Calculated properties

Task: estimate the PBE0-D3(BJ)/SMD//B3LYP-D4 result for the aqueous cleavage of the Nb-N bond of NbO(OH)2-NHNbO(OH)2 (a cluster model of the oxidised surface of a nitride of Nb) by HF2⁻ (3 further explicit waters, etchant at 1 mol/L, a path on which the metal first binds the new group) (remark: this method missed its lab check; the metal has fewer neighbors than in many solids, so may react far more easily than its film; the metal may hold too few waters; ωB97M-V's barriers on metals are below measured ones; forms with a further bridge, which can be much lower, were left out).
Answer: Gibbs energy of activation at 25 °C taken as the largest increase from the reactants or any preceding minimum 22.1 kJ mol⁻¹ and lg(k/s⁻¹) per bond from Eyring theory at 25 °C and c(etchant) = 1 mol/L 8.9

Q: What does ωB97M-V/C-PCM//B3LYP-D4 give for the reaction in water in which HO2⁻ oxidizes the Si-H bond of Si(GeH3)2(SiH3)-H (a molecular model of SiGe) (stepwise oxidation mechanism, 3 additional explicit waters, etchant concentration 1 mol/L) (remark: this method missed its lab check; probably too high, as this functional overestimates saddles with a long O-O bond)?
A: The Gibbs energy of activation at 25 °C taken as the largest increase from the reactants or any preceding minimum is 89.1 kJ mol⁻¹ and the lg(k/s⁻¹) per bond from Eyring theory at 25 °C and c(etchant) = 1 mol/L is -2.8.

Task: estimate the r2SCAN-D4/SMD//B3LYP-D4 result for the aqueous cleavage of the Si-N bond of Si(NH2)2(OH)-NHSiH3 (a cluster model of silicon nitride) by water (helped by HF) (3 further explicit waters, etchant at 1 mol/L, associative path) (remark: this method missed its lab check; probably overstates the barrier, as another protonated group would leave first; ωB97M-V's Si-N barriers are far below those from measured etch rates).
Answer: maximum Gibbs energy rise from the reactants or any on- or off-path minimum to a later transition state at 25 °C 47.2 kJ mol⁻¹ and lg(k/s⁻¹) per bond from Eyring theory at 25 °C and c(etchant) = 1 mol/L 4.5

Q: What does DLPNO-CCSD(T)/CBS//B3LYP-D4 plus ωB97M-V/SMD solvation give for Si–O bond hydrolysis of the low-k SiCOH model cluster Si(CH3)3-OSiH3 in liquid water (direct pathway with no adduct intermediate, in pure water, 3 extra water molecules treated explicitly) (remark: this method missed its lab check)?
A: The Gibbs energy of activation at 25 °C taken as the largest increase from the reactants or any preceding minimum is 163.6 kJ mol⁻¹ and the log10 of the reaction rate per bond in 1/s from the Eyring equation for pure water at 25 °C is -15.9.

Q: What does ωB97M-V/SMD//B3LYP-D4 give for the oxidative reaction of the HO2⁻ ion with the Ge–Ge linkage of Ge(GeH3)3–GeH3 (a molecular model of germanium) in aqueous medium (concerted oxidation pathway, an alternative to the lowest one located, 3 additional explicit waters, etchant concentration 1 mol/L) (remark: this method missed its lab check; ωB97M-V's barriers for Ge and SiGe are far above those from measured etch rates)?
A: The Gibbs energy of activation at 25 °C taken as the largest increase from the reactants or any preceding minimum is 118.5 kJ mol⁻¹.

Q: What does ωB97M-V/C-PCM//B3LYP-D4 give for the aqueous cleavage of the P-O bond of PO(OH)2-OPO(OH)2 (a cluster model of phosphosilicate glass) by HF with H3O⁺ (3 further explicit waters, etchant at 1 mol/L, its parts already together, associative path) (remark: this method missed its lab check)?
A: The Gibbs energy of activation at 25 °C taken as the largest increase from the reactants or any preceding minimum is 83.7 kJ mol⁻¹ and the log₁₀(k_TST/s⁻¹) per bond (25 °C, [preassociated etchant] = 1 M) is -1.9.

Task: estimate the LC-ωPBE-D3(BJ)/SMD//B3LYP-D4 result for the aqueous cleavage of the Sc-N bond of Sc(OH)2(H2O)-NHSc(OH)2(H2O) (a cluster model of ScN) by HCl (3 further explicit waters, etchant at 1 mol/L, its parts already together, a path on which the metal first binds the new group) (remark: this method missed its lab check; the metal has fewer neighbors than in many solids, so may react far more easily than its film; the metal may hold too few waters; ωB97M-V's barriers on metals are below measured ones; forms with a further bridge, which can be much lower, were left out).
Answer: Gibbs energy of activation at 25 °C taken as the largest increase from the reactants or any preceding minimum 61.5 kJ mol⁻¹ and log₁₀(k_TST/s⁻¹) per bond (25 °C, [preassociated etchant] = 1 M) 2.0

Task: estimate the ωB97M-V/SMD//B3LYP-D4 result for the aqueous etch step in which acetic acid breaks the Si-O bond of the SiO2 model cluster Si(OH)2F-OSiH3 (3 extra explicit H2O, [etchant] = 1 M, associative pathway) (remark: this method missed its lab check).
Answer: Gibbs energy of activation at 25 °C taken as the largest increase from the reactants or any preceding minimum 76.7 kJ mol⁻¹, lg(k/s⁻¹) per bond from Eyring theory at 25 °C and c(etchant) = 1 mol/L -0.6 and log_10 of the second-order transition-state theory rate constant per bond in M⁻¹ s⁻¹ (25 °C, dilute limit) -0.6

Task: estimate the PBE0-D3(BJ)/SMD//B3LYP-D4 result for the aqueous cleavage of the Si-As bond of SiH2(OH)-AsH2 (a cluster model of arsenic-doped silicon) by HF (3 extra explicit H2O, [etchant] = 1 M, associative pathway) (remark: this method missed its lab check).
Answer: Gibbs energy of activation at 25 °C taken as the largest increase from the reactants or any preceding minimum 55.1 kJ mol⁻¹ and lg(k/s⁻¹) per bond from Eyring theory at 25 °C and c(etchant) = 1 mol/L 3.1

Q: What does ωB97M-V/C-PCM//B3LYP-D4 give for H2O2-mediated Si–O bond scission in the SiO2 model cluster Si(OSiH3)F2-OSiH3 in water without cleavage of the etchant's O–O bond (associative alternative to the lowest reaction path identified, at 1 M etchant with 3 more explicit waters) (remark: this method missed its lab check)?
A: The Gibbs energy of activation at 25 °C taken as the largest increase from the reactants or any preceding minimum is 78.6 kJ mol⁻¹.

Task: estimate the ωB97M-V/C-PCM//B3LYP-D4 result for Sc–O bond cleavage in Sc(OH)2(H2O)-OSc(OH)2(H2O) (a cluster model of Sc2O3) by F⁻ in aqueous solution (alternative path (not the lowest found) with the incoming ligand adding to the metal first, 3 extra explicit waters, 1 M etchant) (remark: this method missed its lab check; the metal has fewer neighbors than in many solids, so may react far more easily than its film; the metal may hold too few waters; ωB97M-V's barriers on metals are below measured ones; forms with a further bridge, which can be much lower, were left out).
Answer: Gibbs energy of activation at 25 °C taken as the largest increase from the reactants or any preceding minimum 55.7 kJ mol⁻¹

Task: estimate the ωB97M-V/C-PCM//B3LYP-D4 result for Al–Sb bond cleavage in Al(OH)2(H2O)-SbH2 (a cluster model of AlSb) by HBr in aqueous solution (via initial addition of the incoming ligand to the metal, 1 M etchant as a preformed complex, 3 added explicit waters) (remark: this method missed its lab check; the metal has fewer neighbors than in many solids, so may react far more easily than its film; the metal may hold too few waters; ωB97M-V's barriers on metals are below measured ones).
Answer: Gibbs energy of activation at 25 °C taken as the largest increase from the reactants or any preceding minimum 40.3 kJ mol⁻¹ and log₁₀(k_TST/s⁻¹) per bond (25 °C, [preassociated etchant] = 1 M) 5.7